Calculated properties

| compound | space group | system | theory | Curie temperature from linear-response exchange parameters [K] |
|---|---|---|---|---|
| MnCoIrSi | F-43m, No. 216 | transition: Curie | r2SCAN linear response, Monte Carlo | 1208 |
| Fe2Co4AlGe | P4/mmm | transition: Curie | r2SCAN linear response, Monte Carlo | 1534 |
| Fe5CoGe2 | Pn-3m, No. 224 | transition: Curie | r2SCAN linear response, Monte Carlo | 1100 |